SiO2 on Si(001) under 1.5% biaxial tension, Si atom (bonded to 1 H at 1.47 Å and 3 O at 1.62 to 1.64 Å; 3.6 Å into the amorphous SiO2 from the interface) in a stack
functional: DFT-HSE06
remark: one small model of the interface
ground-state intrinsic atomic orbital charge q$_{IAO}$ of Si: 1.59 e